First-principles data

Na2N2F in R-3m
functional: r2SCAN+rVV10
ΔEf: -1.29 eV atom⁻¹

Sc2InN in P63/mmc
functional: r2SCAN
ΔEf: -1.33 eV atom⁻¹